K2GaH5 [P4/mmm] was studied in evGW@r2SCAN, where its calculated band gap equals 3.91 eV.